DFT results

Calculations on BaSr2Ni [No. 52] with r2SCAN yield a closest Sr–Ni contact distance of 2.98 Å and a closest Ba–Ni contact distance of 3.01 Å.
With r2SCAN, we obtain for Sc2Mg [P-3m1] a minimum Sc–Sc interatomic distance of 3.20 Å and a minimum Mg–Mg interatomic distance of 3.27 Å.
Calculations on Sr5ZnIn4 [No. 123] with r2SCAN yield a closest Sr–Zn contact distance of 3.42 Å and a closest Sr–In contact distance of 3.50 Å.
With r2SCAN+U, we obtain for CaV2(PO4)3 [No. 5] a closest P–O contact distance of 1.51 Å, a closest V–O contact distance of 1.86 Å and a closest Ca–O contact distance of 2.34 Å.
Calculations on Y2MgIrO6 [No. 146] with r2SCAN yield a closest Ir–O contact distance of 2.02 Å, a closest Mg–O contact distance of 2.02 Å and a closest Y–O contact distance of 2.23 Å.
Calculations on ScIr2Ga [No. 123] with r2SCAN yield a closest Ir–Ga contact distance of 2.70 Å and a closest Sc–Ir contact distance of 2.70 Å.
With r2SCAN, we obtain for FrLa2F7 [No. 65] a closest La–F contact distance of 2.35 Å and a closest Fr–F contact distance of 3.28 Å.
Calculations on NaNpO(PO4) [No. 15] with r2SCAN yield a closest P–O contact distance of 1.54 Å, a closest Np–O contact distance of 2.10 Å and a closest Na–O contact distance of 2.25 Å.